First-principles data

compound & symmetry & functional & m_e* at 10° from [10−1] [m₀] & m_e* along b [m₀] & m_e* at 11° from [101] [m₀] \\
\hline
BaHfH6 & P2/c & r²SCAN & 0.77 & 0.96 & 1.8 \\